According to r²SCAN + Boltzmann transport (3- and 4-phonon and isotope scattering), 3C-SiC (F-43m) (300 K, relaxation-time approximation) has a phonon frequency f_10 at 10% of the accumulated κ$_{ph}$ of 1.4 THz, a phonon frequency f_50 at 50% of the accumulated κ$_{ph}$ of 5.4 THz and a phonon frequency f_90 at 90% of the accumulated κ$_{ph}$ of 11 THz.